C15 MgZn₂ (Fd-3m, no. 227), silver incorporated on the zinc sublattice (Ag(Zn)), 1 of 16 replaced by PBEsol (remark: doubtful: it includes the strain energy of another functional's geometry) => substitutional energy -0.21 eV